Computed values

With PBEsol, we obtain for Ce2CuPtIn in Pmc21 (remark: doubtful: the average over energy may be far from the value at the Fermi level itself, and can even change the other way) a density of states within about 0.4 eV of the Fermi energy of 3.457 states/eV per atom.
Calculations on a neutral Sr vacancy (site 1 of 2) in LiSr3Ru2O9 in P-3 (45-atom cell) with PBEsol yield a density of states within about 0.4 eV of the Fermi energy of 0.525 states/eV per atom.
With PBEsol, we obtain for Y10In3Sn3 in No. 189 a density of states within about 0.4 eV of the Fermi energy of 0.944 states/eV per atom.
With MS2, we obtain for BaMg2Ge2 in No. 139 a density of states within about 0.4 eV of the Fermi energy of 0.291 states/eV per atom.